Computed values

| compound | space group | system | theory | minimum H-Ti distance [Å] | distance from H to the nearest ideal Si lattice site (vacant) [Å] |
|---|---|---|---|---|---|
| Ti3SiC2 | P63/mmc | hydrogen trapped by the silicon vacancy, H coordinated by 3 Ti | r²SCAN | 1.95 | 1.17 |